DFT results

The reaction O-H* + Hf(NMe2)4 → O-Hf(NMe2)3* + HNMe2 (Hf(NMe2)4 = tetrakis(dimethylamido)hafnium) at a full inhibitor layer of trimethoxy(phenyl)silane (bound by SiPh(OMe)3 + H* → SiC8H11O2* + CH4O; 2.1 per nm²) on amorphous SiO2 with 4.1 OH per nm² (1.45 nm² cell) was studied in ωB97M-V//r2SCAN+rVV10 (remark: not checked against measurements; one patch of a glass that a learned potential made; the slab has a lower form; the top may be a constrained point on the way into the layer), where its ΔE‡ relative to the separated reactants equals -0.47 eV and its activation barrier from the adsorbed state equals 0.47 eV.